Calculated properties

- Sn3Ba8GeP8 (P1, #1): DFT-PBEsol volume 30.3 Å3/atom
- CsSrF3 (P4/mbm), neutral F vacancy (2-fold site), 30-atom cell: r2SCAN0 calculated maximum gap around the Fermi energy 6.544 eV, calculated energy gap between occupied and unoccupied states 2.229 eV, total spin moment per cell 1 Bohr magnetons, maximum site-projected spin moment 0.028 Bohr magnetons
- Cr6IrRh (Pm-3): revTPSS (remark: doubtful: it includes the strain energy of another functional's geometry) Cr3Ir–Cr3Rh mixing energy (Pm-3n endmembers as reference) -0.786 meV/atom
- GaSrSb (Pnma, #62): PET-OMAD-S (machine-learned potential) bulk modulus B 38 GPa